Calculated properties

Crystal; Symmetry; Functional; Hole mass (harmonic mean over directions) [m_e]
indium gallium aluminum arsenide In2Ga2AlAs5; Imm2, no. 44; r2SCAN+D3(BJ)-ATM; 0.128